compound; symmetry; method; remark; net magnetic moment [μB per atom]; lab value
rutile-type OsO₂; -; PBE+D3; -; 0.00; -
rhombohedral BiFeO3; R3c; revTPSS; in its own antiferromagnetic order; 0.00; BiFeO3 (perovskite): saturation moment per atom = 0.01 μB (in a saturating field, 5 K, weak ferromagnetism of canted antiferromagnet, epitaxial film, SQUID magnetometry)
scheelite-type LiGdF₄; -; BEEF-vdW; in its own antiferromagnetic order; 0.00; -
BaFeF₄ (barium iron fluoride); Cmc2₁; DFT-PBEsol; in its own antiferromagnetic order; 0.00; -